{"compound": "Co₃NiSi₄", "space_group": "#146", "method": "DFT-PBE", "mean density of states in a window of roughly ±0.2 eV centred on EF [states/eV per atom]": 0.401}
{"compound": "TiVO4", "space_group": "Cmmm", "system": "+1% biaxial strain in the (010) plane", "method": "DFT-PBEsol", "mean density of states in a window of roughly ±0.2 eV centred on EF [states/eV per atom]": 0.502, "spin polarization near the Fermi level [%]": 99.06, "max. atomic spin moment ms [Bohr magnetons]": 0.749, "E_strained − E_unstrained [meV per atom]": 3.736, "half-trace of the in-plane stress tensor (compression negative) [GPa]": 5.858}
{"compound": "Cu₆AlSn", "space_group": "#25", "system": "+3% uniaxial strain along [001], other dimensions held", "method": "revPBE+D3(BJ)", "mean density of states in a window of roughly ±0.2 eV centred on EF [states/eV per atom]": 0.275}
{"compound": "WRu₃", "space_group": "#221", "method": "DFT-PBE", "mean density of states in a window of roughly ±0.2 eV centred on EF [states/eV per atom]": 0.910, "average electron speed at the Fermi level [10⁵ m/s]": 4.841, "Hill shear modulus [GPa]": 168.9, "E_VRH [GPa]": 429.9, "stiffness matrix element C11 [GPa]": 459.2, "stiffness matrix element C12 [GPa]": 242.5}